First-principles data

HSE06 on r2SCAN geometries gives an O atom (bonded to 3 In and 1 Ga at 1.91 to 2.25 Å) in amorphous ternary oxide containing indium and gallium in a mole ratio of 1 to 1 (defect-free, quenched sample 1) (remark: such values missed their lab check; a learned potential made the glass) a quadrupole coupling C_Q of ¹⁷O of 3.08 MHz.

LAK on r2SCAN geometries predicts that niobium-doped SnO$_{2}$ (space group P42/mnm) with 6.25% of the tin substituted (1.7×10²¹ dopant atoms/cm³) (periodic array of neutral dopants, at the undoped r2SCAN lattice, no spin-orbit coupling) (remark: the same calculation in HSE06 missed its lab check; dopant states pin the Fermi level, so the carrier count is an estimate) has an optical effective mass along c (undoped host with as many electrons in rigid bands) of 0.250 m_e and an optical effective mass perpendicular to c (undoped host with as many electrons in rigid bands) of 0.301 m_e.

rev-vdW-DF2 predicts that indium replacing one host atom in the outermost plane of the copper (110) surface (remark: this method missed its lab check on pure metals) has a substitution energy (In taken from gaseous InH3 minus 3/2 H2, Cu returned to solid Cu) of -2.93 eV and a segregation energy (from the like site 3.7 Å deep, negative if this site is favored) of -1.22 eV.

CCSD(T)//ωB97X-D3(BJ) gives the gas-phase dissociative electron attachment e⁻ + PtI2 → PtI⁻ + I (remark: not checked against measurements) a thermochemical threshold energy at 0 K of 0.16 eV.